Simulation summary

compound	case	theory	remark	result
C at the symmetric (10-13)[1-210] tilt GB in Ru (hcp)	1.5 at/nm² of solute	RPBE	the same calculation in r2SCAN missed its lab check	most negative segregation energy among the sites, from the most stable site in bulk Ru (negative = attractive) -1.19 eV
decomposition of adsorbed CCCCC to adsorbed CCC and adsorbed C2 on the Mo(321) surface	-	harmonic transition-state theory on r²SCAN+rVV10//rev-vdW-DF2	the same calculation in rev-vdW-DF2 missed its lab check on barriers	log10 of the forward rate constant in s⁻¹ at 200 °C 7.7; log10 of the forward rate constant in s⁻¹ at 300 °C 8.7; log10 of the forward rate constant in s⁻¹ at 400 °C 9.4; base-10 logarithm of the per-site reverse rate constant in s⁻¹ at 300 °C and unit coverages 2.3
electron-induced loss of a singly charged hydrogen cation from gas-phase CoH₂Cl leaving neutral CoHCl and 2 free electrons	-	B2GP-PLYP-D3(BJ)//ωB97X-D3(BJ)	not checked against measurements; a ground state's spin is unsure; a species has a lower, rearranged form	thermochemical onset at 0 K 14.44 eV
reaction Cu(hfac)2(g) + 4 [AlH(CH3)2]2(g) → CuAl2(s) + 2 Al(hfac)(CH3)2(g) + 4 Al(CH3)3(g) + 4 H2(g)	hfac: hexafluoroacetylacetonate	ωB97M-V with measured sublimation enthalpies and rev-vdW-DF2's formation energy of the solid	this method missed its lab check	change in enthalpy on reaction, ΔH, at 298 K -2.82 eV